Computed values

Formula; Space group; Method; Remark; Result; experimental value
Ti on CdTe(001); -; r2SCAN meta-GGA; -; specific interface energy γi 0.107 J/m^2; -
Pn-3m Ag2O(100) on I-42d SiO2(001); -; r2SCAN+rVV10; -; "shortest distance across the interface 1.65 angstrom; interfacial dipole -2.62 eV"; -
tetragonal GeO2 (100) contacted by NiSi (111); -; r2SCAN+rVV10 with HSE06 band edges; this method failed a lab check: a barrier's change between two metals on one substrate; "Schottky barrier Φn -0.0228 eV; Schottky barrier Φp 3.77 eV"; -
InGaO3 (0001) grown on LaInO3 (110); -; r2SCAN+rVV10; -; "work of separation 2.31 J/m^2; shortest distance across the interface 1.80 angstrom; interfacial dipole -0.332 eV"; -
C2/m Ga2O3(100) on P-4m2 InGaAs2(001) [zincblende (100)]; -; r2SCAN+rVV10; -; "work of separation 0.575 J/m^2; shortest distance across the interface 2.05 angstrom; interfacial dipole -0.252 eV"; -
Ta (110) grown on bcc W (110); -; r2SCAN+rVV10; -; "work of separation 7.13 J/m^2; shortest distance across the interface 2.82 angstrom; work function difference (Ta minus W) 0.151 eV"; -
P63/mmc Ti3Al(0001) on P-3m1 CaCd2P2(0001); -; r2SCAN+rVV10; -; "shortest distance across the interface 2.42 angstrom; interfacial dipole 1.14 eV"; -
PtS (101) grown on CaF2 (111); -; r2SCAN+rVV10; -; "work of separation 0.596 J/m^2; shortest distance across the interface 2.07 angstrom; interfacial dipole 0.982 eV"; -
zirconium digermanide; Cmcm, #63; r2SCAN meta-GGA; -; "D_calc 7.17 g/cm³; energy relative to competing phases -45 meV/atom; atomisation energy per atom 5.10 eV per atom; N(EF) 0.26 per eV per atom"; -
hexagonal MoTe2 (0001)/MgPdF6 (0001) junction; -; r2SCAN+rVV10 with HSE06 band edges; -; "valence band lineup (MoTe2 measured from MgPdF6) 3.19 eV; conduction band lineup (MoTe2 measured from MgPdF6) 0.158 eV"; -
hexagonal BN (0001)/MgMoN2 (0001) junction; -; r2SCAN+rVV10 with HSE06 band edges; -; "valence band lineup (BN measured from MgMoN2) -4.92 eV; conduction band lineup (BN measured from MgMoN2) -0.687 eV"; -
Y3Si5/Si (111) interface; -; r2SCAN meta-GGA; -; specific interface energy γi 0.236 J/m^2; -
TeO2 (100)/MgSc2S4 (100) junction; -; r2SCAN+rVV10 with HSE06 band edges; -; "valence band lineup (TeO2 measured from MgSc2S4) -0.388 eV; conduction band lineup (TeO2 measured from MgSc2S4) 1.13 eV"; -
AlN/GaN on GaN(0001); -; HSE06 + SOC; -; "conduction band lineup (GaN measured from AlN) -1.37 eV; calculated band gap Eg of AlN 5.08 eV; calculated band gap Eg of GaN 3.22 eV"; the interface of GaN with AlN (wurtzite): conduction band offset 2 eV (in size, (0001) face)
δ-NbN (100) grown on Ba3In2O6 (001); -; r2SCAN+rVV10; this method failed a lab check: work of separation; work of separation 1.45 J/m^2; -
Cmcm Fe3Al2Si4(010) on Pnma LaYO3(001); -; r2SCAN+rVV10; -; "shortest distance across the interface 1.72 angstrom; interfacial dipole 1.68 eV"; -
hexagonal MoTe2 (0001) grown on TiO2 (100) [P4_2/mnm]; -; r2SCAN+rVV10; -; "work of separation 0.290 J/m^2; shortest distance across the interface 3.30 angstrom; interfacial dipole -0.537 eV"; -
P-421c Pd4Se(100) on P-421c Pd4S(100); -; r2SCAN+rVV10; -; "work of separation 3.34 J/m^2; shortest distance across the interface 2.65 angstrom; work function difference (Pd4Se minus Pd4S) -0.0255 eV"; -
Pnma SrTa2O6(100) on P31c Si3N4(10-10); -; r2SCAN+rVV10; -; "work of separation 3.12 J/m^2; shortest distance across the interface 1.66 angstrom; interfacial dipole -2.62 eV"; -
tetragonal MoO2 (100) grown on hexagonal MoS2 (0001); -; r2SCAN+rVV10; -; "shortest distance across the interface 3.13 angstrom; interfacial dipole 0.650 eV"; -
VN (100) grown on ZrS3 (001); -; r2SCAN+rVV10; this method failed a lab check: work of separation; work of separation 0.584 J/m^2; -
Fm-3m TiN(100) on F-43m TiPtSn(100), fit 2; -; r2SCAN+rVV10; this method failed a lab check: work of separation; work of separation 1.69 J/m^2; -
Ca3VN3 (001) grown on CuInS2 (110); -; r2SCAN+rVV10; -; "work of separation 1.49 J/m^2; shortest distance across the interface 2.41 angstrom; interfacial dipole -1.89 eV"; -
LiF (100) contacted by Ta2C (01-11); -; r2SCAN+rVV10 with HSE06 band edges; this method failed a lab check: a barrier's change between two metals on one substrate; "Schottky barrier Φn 5.67 eV; Schottky barrier Φp 6.18 eV"; -